Calculated properties

We ran r²SCAN on a (001) slab of intermetallic Sc2NiCuGa4 (Amm2, #38) (terminated by Cu over 2 Ga and, on the other side, terminated by Ni over 2 Ga) and found that its averaged surface energy E_surf is 1.39 J m-2 and its mean tensile surface stress averaged over in-plane directions is 1.2 N/m. When a (111) slab of ordered InSb0.75As0.25 (P-43m, #215) (terminated by a half-occupied layer of In over Sb3As and, on the other side, terminated by a half-occupied layer of In over In) is calculated with r2SCAN+rVV10, the averaged surface energy E_surf is 0.77 J m-2 and the mean tensile surface stress averaged over in-plane directions is 0.8 N/m. When a (100) slab of cubic double perovskite OsBa2NaO6 (terminated by O over 2 Ba and, on the other side, terminated by NaOsO4 over O) is calculated with r²SCAN, the averaged surface energy E_surf is 0.96 J m-2 and the mean tensile surface stress averaged over in-plane directions is 0.6 N/m. When a (01-1) slab of Mn3Pr2Sb4S12 (P-1, #2) (terminated by S over Sb and, on the other side, terminated by S over S) is calculated with r²SCAN, the averaged surface energy E_surf is 0.37 J m-2, the unoccupied surface-state depth (E_c − E_ss) is 0.94 eV and the mean tensile surface stress averaged over in-plane directions is 0.5 N/m. We ran r²SCAN on a (0001) slab of Cr6C2N (P-31m, #162) (terminated by N over 2 Cr and, on the other side, terminated by 2 Cr over Cr) and found that its averaged surface energy E_surf is 2.42 J m-2 and its mean tensile surface stress averaged over in-plane directions is -1.6 N/m. We ran r²SCAN on a (110) slab of manganese iron boride Mn2Fe21B6 (Fm-3m, #225) (terminated by Fe over 4 Fe and, on the other side, terminated by Mn2Fe7B2 over Fe) and found that its averaged surface energy E_surf is 2.54 J m-2 and its mean tensile surface stress averaged over in-plane directions is 1.9 N/m. We ran r2SCAN+rVV10 on a (0001) slab of ordered WSe0.5S1.5 (P-6m2, #187) (terminated by S over W, S, S, W, S and Se and, on the other side, terminated by S over W, S and Se) and found that its averaged surface energy E_surf is 0.19 J m-2, its work of cleavage is 24.3 meV Å⁻² and its mean tensile surface stress averaged over in-plane directions is 0.0 N/m. When a (110) slab of calcium indium oxide Ca6InO8 (Fm-3m, #225) (terminated by 2 O over 4 Ca and, on the other side, terminated by Ca2InO4 over 2 O) is calculated with r²SCAN, the averaged surface energy E_surf is 1.41 J m-2 and the mean tensile surface stress averaged over in-plane directions is 0.7 N/m.